Simulation summary

revTPSS run on AlGa4Sb5 (space group Imm2, #44), (100) surface, 8.7 Å slab finished: ionization potential = 4.6 eV